First-principles data

Na2Mn2CuP2Cl (space group P4/nmm) / r2SCAN+rVV10 / magnetic moment: 0.00 μB per atom
Lu2Co9Ge8 (space group P6/mmm) / r2SCAN meta-GGA / magnetic moment: 0.00 μB per atom